Simulation summary

1. tetragonal Ti₄CAs (I4̄m2, tetragonal): GGA-PBEsol E_f -0.26 eV/atom
2. tetragonal FeCo₃PtNi₃ (P4̄m2, tetragonal): BLYP E_f -0.04 eV/atom
3. tetragonal V₁₃Cu₃ (P4/mmm, tetragonal): LDA (remark: doubtful: it includes the strain energy of another functional's geometry) E_f 0.08 eV/atom
4. orthorhombic Sb₂RuFeO₆ (Pmm2, orthorhombic): LAK (remark: doubtful: it includes the strain energy of another functional's geometry) E_f -1.22 eV/atom
5. cubic Ni₂PdSn (F4̄3m, cubic): revPBE E_f -0.17 eV/atom
6. monoclinic Hf₃PtSi₄ (Pm, monoclinic): GGA-PBEsol E_f -0.68 eV/atom
7. HfMoO4 (P4/mmm): vdW-DF-cx (remark: not the ground state; doubtful: it includes the strain energy of another functional's geometry) E_f -2.74 eV/atom
8. AlGaCdS₄, atomically thin sheet: PET-OMAD-S (machine-learned potential) E_f -0.67 eV/atom
9. monoclinic MgSn₃O₄ (Pm, monoclinic): revTPSS (remark: doubtful: it includes the strain energy of another functional's geometry) E_f -1.52 eV/atom
10. orthorhombic Au₃Ga₃Sb₂ (Pmm2, orthorhombic): revTPSS (remark: doubtful: it includes the strain energy of another functional's geometry) E_f 0.03 eV/atom
11. hexagonal BaAgAs (P6₃/mmc, hexagonal): PET-OMAD-S (machine-learned potential) E_f -0.77 eV/atom
12. Sc2In3AlN6 (Fmmm), Fmmm order with 50% unlike pairs: GGA-PBEsol (remark: doubtful: it includes the strain energy of another functional's geometry) E_f -0.73 eV/atom
13. rhombohedral Nb₇Fe₆ (R3̄m, rhombohedral): PET-OMat-S (machine-learned potential) E_f -0.08 eV/atom
14. monoclinic Cd₂Hg₂STe₃ (Pm, monoclinic): PBE+D3(BJ) E_f -0.24 eV/atom
15. rhombohedral Ba₃CrMn₂O₉ (R3m, rhombohedral): PBE+U E_f -2.51 eV/atom
16. rhombohedral Ga₄C₃ (R3̄m, rhombohedral): AM05 E_f 0.53 eV/atom